SrMg$_{2}$I$_{6}$ (space group #12); r2SCAN+SOC; hole-band spin splitting 0.00 meV; linear-in-k valence-band spin-splitting parameter 0.00 eV Å; conduction-band spin splitting 0.00 meV; SOC-induced spin-splitting parameter α (conduction band) 0.00 eV Å